Formula & Case & Theory & Ionization energy [eV] \\
\hline
SrH$_{2}$ & (111) surface slab, t ≈ 10 Å, outermost H atoms replaced with Br & r2SCAN & 7.0 \\